## Y3AsS3 (Cm), on the lattice of In3AsS3
DFT (LDA) results
hole effective mass (harmonic mean over directions): 1.291 mₑ

## Mg₂SnS₄ (I4̄2m, No. 121), +2.4% (100) biaxial strain
DFT-HSE06 results
cell length c: 10.77 Å
calculated density: 2.699 g/cc
mean nearest-neighbour distance: 2.417 Å
minimum first-shell distance around S: 2.397 Å
longest S–neighbour distance in the first coordination sphere: 2.467 Å
out-of-plane strain ε⊥ for the (100) orientation: -3.010 %
measured: unstrained Mg2SnS4 (orthorhombic, Pnma): density = 3.237 g/cm³ (single crystal, calculated from X-ray cell)

## Ni4Cu2InGa (I4/mmm)
DFT-PBEsol results
ΔHf: -0.17 eV/atom

## Pb₃SnS₂Se₂ (Pmm2, No. 25), +0.5% strain applied along the [100] axis
DFT-PBEsol results
E_strained − E_unstrained: 0.124 meV atom⁻¹
longitudinal stress in uniaxial tension (+) or compression (−): 0.309 GPa

## lutetium(III) sulfide (R3̄m, No. 166)
rev-vdW-DF2 results
mean atomic volume: 24.8 A^3/atom

## Ni2Al3 (I4/mmm)
DFT (LDA) results
remark: doubtful: it includes the strain energy of another functional's geometry
ΔHf: -0.55 eV/atom
measured: Ni2Al3 (P-3m1): formation enthalpy = -67.5 kcal/mol, or -0.585 eV/atom (298 K)

## Ni12AlBi3 (P4/mmm)
DFT-HSE06 results
calculated bandgap: 0.00 eV

## Ir7In (Fm-3m), on the lattice of Pt7In
DFT-HSE06 results
remark: doubtful
DOS near EF (about ±0.2 eV): 0.747 states/eV per atom

## CsLaPbF₆ (P31c, No. 159), P3 ordering, 100% unlike pairs
DFT-HSE06 results
ΔHf: -3.34 eV/atom

## rutile-type tungsten dioxide, under 3 GPa
DFT-r2SCAN results
volumetric strain: -0.927 %

## SC16 aluminum arsenide, keeping the GaAs lattice
PBE0 results
calculated smallest valence-to-conduction band gap at the same k-point: 1.713 eV
measured: unstrained AlAs (zincblende, F-43m): smallest direct gap = 3.0 eV

## Na₂HgSnS₂Te₂ (Fmm2, No. 42), +1% strain applied along the [001] axis
PET-MAD-S 1.6 (machine-learned potential) results
mean atomic volume: 32.5 A^3/atom